HfO2 in the antipolar Pbca structure with a cation-site Ti doping level of 12.5%, εxx = εyy = -2% referred to the polar phase's (111) plane, this phase's own lowest-energy orientation, one SQS realization, Hf28Ti4O64 by HSE06 on r2SCAN+rVV10 geometries (remark: not checked against measurements) => HOMO energy relative to the polar Pca2_1 film, anion-aligned -0.13 eV, conduction-band-minimum shift from the polar Pca21 film's value, anion-aligned -0.10 eV
Mo(acac)3(ads) → Mo(CH3C(O)CC(CH3)O)(acac)2(ads) + H(ads) on C2H5-precovered Mo(110) (3.4 C2H5/nm²), 1.75 nm² cell, acac: acetylacetonate by RPBE//rev-vdW-DF2 => transition-state energy relative to the gas-phase reactant 2.32 eV, coverage-induced shift of the transition-state energy from its clean-surface value, both relative to the gas phase 3.68 eV